DFT results

We ran DFT (r2SCAN) on the (11-20) facet of Co2NiCu (P3m1, trigonal) (t_film = 6.2 Å) and found that its surface energy is 2.34 J/m².
We ran r2SCAN+SOC on the (110) facet of Ta3Ag2 (I4/mmm, tetragonal) (t_film = 9.5 Å) (remark: doubtful: it includes the strain energy of another functional's geometry) and found that its surface energy is 1.99 J/m².
When the (100) facet of SrCuSeF (P4/nmm, tetragonal) (t_film = 4.0 Å) is calculated with DFT (PBEsol), the surface energy is 0.58 J/m².
When the (100) surface of Mn2FeCo (I4/mmm) (6.9 Å film) is calculated with DFT (PBEsol) (remark: doubtful), the surface energy is 3.50 J/m².
When the (100) facet of TaIr2Ga (I4/mmm, tetragonal) (t_film = 6.0 Å) is calculated with DFT-LDA (remark: doubtful: it includes the strain energy of another functional's geometry), the surface energy is 3.02 J/m².
We ran r2SCAN+SOC on the (100) facet of LuPb2 (I4/mmm, tetragonal) (t_film = 9.6 Å) and found that its surface energy is 0.70 J/m².
When the (010) facet of Cs2PbSn2Te4 (C2/m, monoclinic) (t_film = 8.8 Å) is calculated with hybrid DFT (HSE06), the surface energy is 0.20 J/m².
We ran r2SCAN+SOC on the (100) facet of Ga8Al3 (C2/m, monoclinic) (t_film = 4.3 Å) (remark: doubtful: it includes the strain energy of another functional's geometry) and found that its surface energy is 0.67 J/m².
When the (11-20) facet of Nb2W3Mo4 (P-3m1, trigonal) (t_film = 8.9 Å) is calculated with DFT (PBEsol), the surface energy is 3.16 J/m².
We ran PET-OMat-S (machine-learned potential) on the (10-10) facet of NiCu (P6_3/mmc, hexagonal) (t_film = 6.4 Å) and found that its surface energy is 1.86 J/m².
We ran rMS-RPBEl on the (0001) facet of Pt8Ag (P-31m, trigonal) (t_film = 13.6 Å) (remark: doubtful: it includes the strain energy of another functional's geometry) and found that its surface energy is 1.58 J/m².
We ran hybrid DFT (HSE06) on the (11-20) facet of Ti2RhC (R-3m, rhombohedral) (t_film = 8.9 Å) (remark: doubtful: it includes the strain energy of another functional's geometry) and found that its surface energy is 2.47 J/m².
When the (100) surface of Sr2NbO4 (I4/mmm) (10.0 Å film) is calculated with HSEsol (remark: doubtful: it includes the strain energy of another functional's geometry), the surface energy is 1.03 J/m².
We ran DFT (r2SCAN) on the (10-10) facet of Li4SrBi2 (R-3m, rhombohedral) (t_film = 6.9 Å) and found that its surface energy is 0.74 J/m².
We ran DFT (r2SCAN) on the (100) surface of NbIr2Cu (I4/mmm) (7.9 Å film) and found that its surface energy is 2.90 J/m².
We ran DFT (PBEsol) on the (100) surface of Cs2AgAuCl2Br4 (I4/mmm) (15.1 Å film) and found that its surface energy is 0.14 J/m².
When the (010) facet of Cs2AuCdO (P2_1/m, monoclinic) (t_film = 7.3 Å) is calculated with DFT (PBEsol), the surface energy is 0.31 J/m².
When the (001) facet of orthorhombic antiperovskite Sr3SiO (t_film = 14.1 Å) is calculated with DFT (r2SCAN), the surface energy is 0.64 J/m².
We ran HISS on the (10-10) surface of Mg3RhCu2In3 (P-62m) (6.6 Å film) (remark: doubtful: it includes the strain energy of another functional's geometry) and found that its surface energy is 0.89 J/m².
We ran WC on the (10-10) facet of Sc3Pt2Sn3 (P-62m, hexagonal) (t_film = 19.3 Å) (remark: doubtful: it includes the strain energy of another functional's geometry) and found that its surface energy is 1.54 J/m².
When the (001) surface of IrSbAs (P21/c) (5.9 Å film) is calculated with DFT (PBEsol), the surface energy is 1.26 J/m².
We ran hybrid DFT (HSE06) on the (010) facet of double perovskite Ca2AlTaO6 (t_film = 5.4 Å) and found that its surface energy is 1.22 J/m².
When the (010) facet of CuVO3 (Cm, monoclinic) (t_film = 11.0 Å) is calculated with hybrid DFT (HSE06) (remark: doubtful: it includes the strain energy of another functional's geometry), the surface energy is 0.92 J/m².
When the (110) facet of CuInSn2 (P4/mmm, tetragonal) (t_film = 9.1 Å) is calculated with HSEsol (remark: doubtful: it includes the strain energy of another functional's geometry), the surface energy is 0.47 J/m².
When the (100) surface of NaAsS2 (C2/c) (13.2 Å film) is calculated with PBEsol+D3(BJ) (remark: doubtful: it includes the strain energy of another functional's geometry), the surface energy is 0.51 J/m².
When the (110) facet of Nb5Pd4Au (P4/mmm, tetragonal) (t_film = 3.9 Å) is calculated with DFT-LDA (remark: doubtful: it includes the strain energy of another functional's geometry), the surface energy is 2.55 J/m².
We ran DFT-LDA on the (100) facet of GaS (Pnnm, orthorhombic) (t_film = 10.4 Å) (remark: doubtful: it includes the strain energy of another functional's geometry) and found that its surface energy is 0.20 J/m².
We ran DFT (r2SCAN) on the (010) facet of NiSbAs (Pmn2_1, orthorhombic) (t_film = 9.8 Å) and found that its surface energy is 1.06 J/m².
When the (10-11) surface of LaYO3 (P6/mmm) (12.1 Å film) is calculated with SevenNet-0 (machine-learned potential), the surface energy is 0.57 J/m².
We ran BEEF-vdW on the (100) facet of Au3Ge2 (P-1, triclinic) (t_film = 9.8 Å) (remark: doubtful: it includes the strain energy of another functional's geometry) and found that its surface energy is 0.51 J/m².
We ran DFT (PBEsol) on the (11-20) facet of ordered Hg0.5Zn0.5S0.5Se0.5 (R3m, rhombohedral) (t_film = 4.0 Å) and found that its surface energy is 0.18 J/m².
We ran hybrid DFT (HSE06) on the (100) surface of YNiAl2 (Cmmm) (10.4 Å film) (remark: doubtful: it includes the strain energy of another functional's geometry) and found that its surface energy is 1.63 J/m².